1. LaIrSbO (P4/nmm, No. 129): DFT-r2SCAN net magnetic moment 0.00 μB/atom
2. NbV₂Al (Fm-3m, No. 225): DFT-r2SCAN net magnetic moment 0.00 μB/atom
3. Cs3CuBi2 (C2/m): DFT-r2SCAN net magnetic moment 0.00 μB/atom
4. K₃CrF₆ (R-3, No. 148): r2SCAN+U net magnetic moment 0.30 μB/atom
5. CsLuW₂O₈ (P-3m1, No. 164): DFT-HSE06 net magnetic moment 0.00 μB/atom
6. jacutingaite-type HgPd₂Se₃: r2SCAN+rVV10 net magnetic moment 0.00 μB/atom
7. Zn2SnSeS3 (Cm): DFT-HSE06 net magnetic moment 0.00 μB/atom
8. ordered Cs₀.₂₅Rb₀.₇₅Cl (R-3m, No. 166): r2SCAN+rVV10 net magnetic moment 0.00 μB/atom
9. CrMoCl₆ (R3, No. 146): r2SCAN+U net magnetic moment 0.00 μB/atom
10. CoIBr (I4₁22, No. 98): r2SCAN+U+rVV10 net magnetic moment 0.00 μB/atom
11. KBr·2H₂O (I-42d, No. 122): DFT-r2SCAN net magnetic moment 0.00 μB/atom
12. LuSiB (P-6m2, No. 187): DFT-r2SCAN net magnetic moment 0.00 μB/atom
13. NdO₂ (Pa-3, No. 205): DFT-PBE (remark: 4f moments left out) net magnetic moment 0.33 μB/atom
14. Na₂BeS₂ (Ibam, No. 72): r2SCAN+rVV10 net magnetic moment 0.00 μB/atom
15. La₂PtGe₆ (Cmmm, No. 65): DFT-r2SCAN net magnetic moment 0.00 μB/atom
16. LiMn2Se2S (Cmc21): DFT-r2SCAN net magnetic moment 1.50 μB/atom